Ir (Fm-3m), Sb on Ir's site at the 1/2⟨110⟩ 60° dislocation, Burgers vector 1/2⟨110⟩, line along ⟨110⟩, glide plane (111), one defect per 8.1 Å of line; RPBE on PBEsol geometries (remark: the same calculation in r2SCAN missed its lab check in other metals); dislocation binding energy E$_b$ (E$_b$ > 0 means attraction) 1.12 eV
Si (Fd-3m), Al_Si at the 30° Shockley partial, Burgers vector 1/6⟨112⟩, line along ⟨110⟩, glide plane (111), core structure: glide set, with its core atoms paired along the line, one defect per 15.4 Å of line; HSE06 on r²SCAN geometries (remark: the same calculation in r2SCAN missed its lab check); E$_b$ to the dislocation (E$_b$ > 0 attractive), E$_F$ − E$_{VBM}$ = 0.16 eV 0.38 eV; E$_b$ to the dislocation (E$_b$ > 0 attractive), E$_F$ − E$_{VBM}$ = 1.11 eV 0.35 eV
SiC (P63mc), N on C's site at the Si core of the basal 30° Shockley partial, 4H polytype, Burgers vector 1/3⟨1-100⟩, line along ⟨11-20⟩, glide plane (0001), core structure: glide set, with its core atoms paired along the line, one defect per 12.3 Å of line; HSE06 on r²SCAN geometries (remark: the same calculation in r2SCAN missed its lab check in Si); binding energy to the dislocation in charge state +1 (positive = attractive) 0.25 eV
Ge (Fd-3m), Cu_Ge at the 90° Shockley partial, Burgers vector 1/6⟨112⟩, line along ⟨110⟩, glide plane (111), core structure: glide set, with the double-period reconstruction, one defect per 16.1 Å of line; HSE06 on r²SCAN geometries (remark: the same calculation in r2SCAN missed its lab check in Si; an electronic state is unsure); binding energy to the dislocation (positive = attractive) for a mid-gap Fermi level, charge state -1 at the core and -2 in the bulk 1.24 eV; binding energy to the dislocation in charge state -1 (positive = attractive) 1.27 eV
Ru (P6$_3$/mmc), Sn_Ru at the prismatic ⟨a⟩ edge dislocation, Burgers vector 1/3⟨11-20⟩, line along [0001], glide plane (1-100), one defect per 8.5 Å of line; r²SCAN on PBEsol geometries (remark: this method missed its lab check in other metals); dislocation binding energy E$_b$ (E$_b$ > 0 means attraction) 1.96 eV
Rh (Fm-3m), interstitial Rh at the 1/2⟨110⟩ edge dislocation, Burgers vector 1/2⟨110⟩, line along ⟨112⟩, glide plane (111), one defect per 9.3 Å of line; GGA-PBEsol (remark: the same calculation in r2SCAN missed its lab check in other metals; may not be converged with the cell's size); dislocation binding energy E$_b$ (E$_b$ > 0 means attraction) 4.39 eV
Mo (Im-3m), interstitial F at the 1/2⟨111⟩ screw dislocation, Burgers vector 1/2⟨111⟩, line along ⟨111⟩, one defect per 8.1 Å of line; r²SCAN on PBEsol geometries (remark: this method missed its lab check in other metals); dislocation binding energy E$_b$ (E$_b$ > 0 means attraction) 1.56 eV
GaN (P63mc), N vacancy at the threading screw (c-type) dislocation, Burgers vector [0001], line along [0001], lowest core structure found, one defect per 10.4 Å of line; r²SCAN (remark: this method missed its lab check in Si); E$_b$ to the dislocation (E$_b$ > 0 attractive), E$_F$ − E$_{VBM}$ = 1.02 eV 3.02 eV; E$_b$ to the dislocation (E$_b$ > 0 attractive), E$_F$ − E$_{VBM}$ = 2.25 eV 4.29 eV
GaAs (F-43m), Mg_Ga at the As-core Lomer edge dislocation, Burgers vector 1/2⟨110⟩, line along ⟨110⟩, glide plane (001), core structure: 5/7 ring, one defect per 16.0 Å of line; r²SCAN (remark: this method missed its lab check in Si; the clean dislocation would itself be charged; includes the potential of a charged line, which depends on the cell; the crystal between the cell's cores is strongly sheared); binding energy to the dislocation in charge state -1 (positive = attractive) 1.23 eV
Nb (Im-3m), substitutional Mn on the Nb site at the 1/2⟨111⟩ screw dislocation, Burgers vector 1/2⟨111⟩, line along ⟨111⟩, one defect per 8.5 Å of line; GGA-PBEsol (remark: the same calculation in r2SCAN missed its lab check in other metals; only the best place tried, as it's hardly bound or is repelled); dislocation binding energy E$_b$ (E$_b$ > 0 means attraction) 0.00 eV
C (Fd-3m), B_C at the 90° Shockley partial, Burgers vector 1/6⟨112⟩, line along ⟨110⟩, glide plane (111), core structure: glide set, with the double-period reconstruction, one defect per 10.1 Å of line; HSE06 on r²SCAN geometries (remark: the same calculation in r2SCAN missed its lab check in Si); E$_b$ to the dislocation (E$_b$ > 0 attractive), E$_F$ − E$_{VBM}$ = 0.01 eV 1.16 eV; E$_b$ to the dislocation (E$_b$ > 0 attractive), E$_F$ − E$_{VBM}$ = 4.81 eV 0.92 eV
W (Im-3m), Cr on W's site at the 1/2⟨111⟩ screw dislocation, Burgers vector 1/2⟨111⟩, line along ⟨111⟩, one defect per 8.2 Å of line; RPBE on PBEsol geometries (remark: the same calculation in r2SCAN missed its lab check); dislocation binding energy E$_b$ (E$_b$ > 0 means attraction) 0.16 eV
Cu (Fm-3m), iridium replacing copper at the pure edge (1/2)⟨110⟩ dislocation, Burgers vector 1/2⟨110⟩, line along ⟨112⟩, glide plane (111), one defect per 8.7 Å of line; GGA-PBEsol (remark: the same calculation in r2SCAN missed its lab check); dislocation binding energy E$_b$ (E$_b$ > 0 means attraction) 0.07 eV